Within ωB97X-D3(BJ), gaseous Fe(C6H6) (name: (benzene)iron) is found to have a centre-to-ligand Fe–C distance of 2.069 Å. Within PBE0-D3(BJ), gaseous Fe(CO)5 is found to have a r(Fe-C) between the central atom and the ligand of 1.794 Å, a partial charge on the central Fe from IAO population analysis of 0.51 e and a q(Fe) of the central atom from Bader analysis of 0.73 e. gaseous Fe(CO)4(PMe3) was studied in PBE0-D3(BJ), where its r(Fe-C) between the central atom and the ligand equals 1.765 Å, its r(Fe-P) between the central atom and the ligand equals 2.209 Å, its partial charge on the central Fe from IAO population analysis equals 0.45 e and its q(Fe) of the central atom from Bader analysis equals 0.61 e. Within ωB97X-D3(BJ), gaseous Fe(CO)3(N2) (name: tricarbonyl(dinitrogen)iron) is found to have a centre-to-ligand Fe–C distance of 1.842 Å, a centre-to-ligand Fe–N distance of 1.992 Å, a min ∠C-Fe-C of 97 deg, a max. bond angle C-Fe-C of 99 deg, a minimum C-Fe-N angle of 110 deg and a θ_max(C–Fe–N) of 136 deg.